Computed values

[r2SCAN molecular dynamics] amorphous HfO₂ with 6.7 OH per nm², then with OH replaced by F at 1.7 per nm², recoil ejection of HfF from the surface, one trajectory at 0 K in a 1.19 nm² cell, HfF recoiling as a unit along the outward normal with 17.91 eV, with 5 Hf-O bonds to the surface and Hf 3.22 Å under the highest atom, departing fragment: kicked atoms with clinging ligands, less any broken away (remark: may be off, as the trajectory didn't conserve energy well; a learned potential made the glass): retarding force on the leaving fragment at 13.3 fs = 5.74 eV/Å, retarding force on the leaving fragment at 26.8 fs = 6.97 eV/Å, retarding force on the leaving fragment at 41.8 fs = 5.87 eV/Å, retarding force on the leaving fragment at 58.3 fs = 2.56 eV/Å, retarding force on the leaving fragment at 77.8 fs = 5.03 eV/Å, retarding force on the leaving fragment at 101.8 fs = 2.86 eV/Å
[HSE06 on r2SCAN+rVV10 geometries] Pca2₁ Hf₀.₅Zr₀.₅O₂ with Ba on 6.25% and Nb on 12.5% of the cation sites, unstressed, a single quasi-random Hf₁₃Zr₁₃Nb₄Ba₂O₆₄ supercell, uniform P reversal in which polar and spacer layers trade places (remark: another path to the same state is lower): calculated band gap (at the transition state) = 4.18 eV